With r2SCAN molecular dynamics, we obtain for the recoil ejection of HfF5 from the surface of initially bare amorphous HfO2, then modified (O replaced by 2 F: 5.0 per nm²) (kick along the outward normal to the group HfF5 as a whole with ligands that it shared with its neighbours, which has 1 Hf-F and 4 F-Hf bonds to the surface and whose Hf lies 1.87 Å below the highest atom, 1.19 nm² cell at 0 K, one trajectory after a recoil of 13.05 eV) (remark: a learned potential made the glass) a net restoring force F acting on the recoiling HfF5 at 17.03 fs of 5.59 eV/Å, a net restoring force F acting on the recoiling HfF5 at 38.03 fs of 4.01 eV/Å, a net restoring force F acting on the recoiling HfF5 at 59.03 fs of 1.69 eV/Å, a net restoring force F acting on the recoiling HfF5 at 82.43 fs of 1.42 eV/Å, a net restoring force F acting on the recoiling HfF5 at 106.57 fs of 1.11 eV/Å and a net restoring force F acting on the recoiling HfF5 at 130.6 fs of 0.79 eV/Å.
With CCSD(T)//ωB97X-D3(BJ), we obtain for the gas-phase ion-pair formation e⁻ + CuCp(PH3) → CuCp⁻ + PH3⁺ + e⁻ (remark: not checked against measurements; a structure keeps a stray imaginary mode) a 0 K thermochemical limit for the reaction of 10.93 eV.
With ωB97M-V//ωB97X-D3(BJ), we obtain for the gas-phase oxidative addition IrCp + CH3OH → IrH(CH3O)Cp (remark: this method missed its lab check on transition metals' reaction enthalpies; strong spin-orbit coupling is left out) a heat of reaction ΔH at 298 K of -265.9 kJ mol⁻¹, a Gibbs free energy of reaction at 100 °C and 1 bar of -194.0 kJ mol⁻¹, a Gibbs free energy of reaction at 200 °C and 1 bar of -174.3 kJ mol⁻¹, a Gibbs free energy of reaction at 300 °C and 1 bar of -154.8 kJ mol⁻¹ and a Gibbs free energy of reaction at 400 °C and 1 bar of -135.4 kJ mol⁻¹.
Calculations on 2D Pb2SSe (SnS prototype), top Pb+S, bottom Pb+Se (optimized after seeding polar displacements) with HSE06 on r2SCAN+rVV10 geometries (remark: not checked against measurements) yield a computed band gap of 2.04 eV.
Calculations on a single F adatom on W(211) with GGA-PBEsol (remark: the same calculation in r2SCAN+rVV10 missed its lab check on barriers) yield a ΔE_hop, easy direction of 0.310 eV and an activation energy for surface diffusion by hopping, second-lowest-barrier direction of 1.457 eV.
With BEEF-vdW on rescaled rev-vdW-DF2 geometries, we obtain for Cu in place of one N atom 4.8 Å below the N-terminated ε-TaN(10-11) surface (remark: the same calculation in rev-vdW-DF2 missed its lab check on pure metals) a defect formation energy of substitutional Cu at N site, referenced to elemental solid Cu and gaseous NH3 minus 3/2 H2 of 6.50 eV.
With r2SCAN meta-GGA, we obtain for amorphous W4N with one added Re atom (inserted into the largest voids, then relaxed, average over sites) (remark: this method missed its lab check; a learned potential made the glass; single hops understate the barrier to diffusion) a lowest barrier for a single hop of 1.79 eV and an E_sol at the saddle point of the easiest hop, referenced to bulk Re of 3.04 eV.
Calculations on a free-standing (001) film of 5 cation layers cut from tetragonal (P42/nmc) ZrO2 (indexed on a 3.6 × 3.6 × 5.2 Å cell, bare) with r2SCAN on r2SCAN+rVV10 geometries (remark: not checked against measurements; it may have no barrier to the lower form; only metastable) yield a γ_surf (mean of both faces) of 1.38 J m⁻², an energy with respect to the bulk monoclinic (P21/c) phase of 524.1 meV per cation and an absolute difference in E_vac between the top and bottom surfaces of 0.01 eV.
With binary-encounter-Bethe (BEB) theory on G0W0 levels//ωB97X-D3(BJ), we obtain for gaseous AlI (name: aluminium monoiodide) (remark: not checked against measurements) an electron-impact TICS at 10 eV of 0.375 Å², an electron-impact TICS at 12 eV of 1.84 Å², an electron-impact TICS at 15 eV of 3.96 Å², an electron-impact TICS at 20 eV of 6.48 Å², an electron-impact TICS at 30 eV of 8.97 Å² and an electron-impact TICS at 50 eV of 9.83 Å².
Calculations on P on Si's site near the interface of nitrided SiO2 on the polar faces of 4H-SiC (4H-SiC (0001) Si-face/SiO2 after nitridation, interface 1, 3.3 Å into the 4H-SiC) with HISS (remark: one site in one model; the same calculation in HSE06 missed its lab check) yield an ε(+1/-1) − E_VBM, 4H-SiC of 3.48 eV.
Calculations on C on As's site next to a vacancy of As in zinc-blende GaAs (F-43m) (charge +1, spin 1/2, about Cs symmetry, nucleus: Ga with 1 C at 1.98 Å and 2 As at 2.46 Å, 4.74 Å from the atom with the most spin) with HSE06 hybrid DFT (remark: this charge is never the stable one; the isotropic part lacks core polarization) yield a principal value of A(⁶⁹Ga) closest to zero of 23.0 MHz, a ⁶⁹Ga A-tensor eigenvalue of intermediate magnitude of 23.2 MHz and a largest-magnitude principal value of the ⁶⁹Ga hyperfine tensor of 33.5 MHz.
Calculations on the elementary step MoO(OH)I2* + * → MoOI2* + OH* on Mo(111) with harmonic transition-state theory on rev-vdW-DF2 (remark: this method missed its lab check on barriers; a bond is so stretched that an adsorbate may be little more than its pieces) yield a log10 of the site-normalized backward rate constant in s⁻¹ at unit coverages, 300 °C of 11.3.
Calculations on the Mg_Al–Hf_Al complex in theta-aluminum(III) oxide (#12) (charge -1, spin 1/2, on the Al site with 6 O at a mean 1.93 Å and the Al site with 6 O at a mean 1.93 Å, about C1 symmetry, nucleus: Mg with 6 O at 1.97 to 2.19 Å, part of the defect, 3.15 Å from the atom with the most spin) with r2SCAN on HSE06 geometries yield a magnesium-25 quadrupole coupling constant eQV_zz/h of 6.46 MHz and a ∫(ρ↑ − ρ↓) dV over the atom's Voronoi cell of 0.000 electrons.
With LC-ωPBE-D3(BJ)/SMD//B3LYP-D4, we obtain for the H3PO4-assisted reaction of H2O with Si(SiH3)(OH)2-H (Si cluster model) that breaks the Si–H bond in aqueous solution (3 added explicit waters, c(etchant) = 1 mol/L, along the associative path) (remark: this method missed its lab check; in ωB97M-V/SMD it lies below a neighboring minimum, so is no barrier from that side) a Gibbs free energy of the first transition state (Si-O bond formation and H transfer) relative to the separated reactants at 25 °C of 81.9 kJ mol⁻¹.
Calculations on a surface Ge atom (bonded to 4 Ge, and to W of the adsorbate; 1.9 Å below the adsorbate-free surface's top heavy atom) beside the adsorbed product of the step WF5* → WF4* + F* (earlier: WF6 dissociates at its bond to F) on bare Ge(100), with buckled dimers (p(2×2)) (coverage 0.78 per nm²) with r2SCAN on r2SCAN+rVV10 geometries (remark: the product may have lower forms) yield a ground-state partial charge on Ge from Bader analysis of -0.20 e.
Calculations on the gas-phase ion-pair formation e⁻ + Hf(CF3)(NMe2)3 → Hf(CF3)(NMe2)2⁺ (rearranged) + NMe2⁻ + e⁻ with B2GP-PLYP-D3(BJ)//ωB97X-D3(BJ) (remark: not checked against measurements) yield a 0 K thermochemical limit for the reaction of 8.06 eV.